orthorhombic TiTa2C3 [Immm, orthorhombic], (001)-oriented surface, film thickness 18.8 Å / DFT-LDA / DOS near E_F (about ±0.2 eV) 0.346 states/eV per atom
ε-Ti2N [P42/mnm], (100) surface, 5.0 Å film / GGA-PBE / DOS near E_F (about ±0.2 eV) 1.529 states/eV per atom
monoclinic TaHfS2Te2 [P2/m, monoclinic] / DFT-LDA / DOS near E_F (about ±0.2 eV) 0.501 states/eV per atom
cubic NiPtSi [F-43m, cubic], (110)-oriented surface, film thickness 9.7 Å / DFT-LDA / DOS near E_F (about ±0.2 eV) 0.429 states/eV per atom
HfZrN2 [P-6m2], (11-20) surface, 4.7 Å film / GGA-PBE / DOS near E_F (about ±0.2 eV) 0.650 states/eV per atom
RuAsN [Pmn21], (100) surface, 8.5 Å film / GGA-PBEsol / DOS near E_F (about ±0.2 eV) 0.438 states/eV per atom
orthorhombic Al2Ti [Cmmm, orthorhombic], (010)-oriented surface, film thickness 6.1 Å / revPBE / DOS near E_F (about ±0.2 eV) 0.439 states/eV per atom
WSiC2 [R3m], (11-20) surface, 9.3 Å film / GGA-PBE / DOS near E_F (about ±0.2 eV) 0.404 states/eV per atom